Computed values

α-IrSn4, (10-11)-oriented surface, outermost layer 4 Sn, subsurface Sn by r2SCAN meta-GGA → workfunction 4.5 eV
Mg2Ir5GaB2 (space group P4/mbm), (100) surface, ending in B over Ir by r2SCAN meta-GGA → workfunction 5.1 eV